According to r2SCAN on HSE06 geometries, zirconium-site vanadium in monoclinic ZrO2 (charge +2, spin 1/2, about C1 symmetry, nucleus: O with 1 V at 1.85 Å and 3 Zr at 2.32 to 2.89 Å, 2.42 Å from the atom with the most spin) (remark: a lower, rearranged state exists) has a quadrupole coupling eQVzz/h of ¹⁷O of 2.14 MHz and a net spin on the atom (in its Voronoi cell) of 0.127 electrons.